First-principles data

A surface O atom (bonded to H and Si, and to Hf of the adsorbate; level with the adsorbate-free surface's top heavy atom) beside the adsorbed product of the step O-HfCl3* + HCOOH → O-HfCl2(O2CH)* + HCl (earlier: HfCl4 binds at O-H and loses Cl as HCl) on α-cristobalite SiO$_{2}$(101) surface with 4.9 single silanol groups per nm² (coverage = 0.61/nm2) was studied in r2SCAN+rVV10 (remark: the product may have lower forms), where its O–H bond length equals 0.97 Å, its O–Si bond length equals 1.68 Å and its surface–adsorbate O–Hf bond length equals 2.36 Å.